First-principles data

## Sc2MoGa5 (No. 107)
HSEsol results
DOS within ~0.4 eV of EF: 0.332 states/eV per atom

## Sc4In2O (I4/mmm), neutral Sc-on-In antisite, 35-atom cell
HISS results
DOS within ~0.4 eV of EF: 0.354 states/eV per atom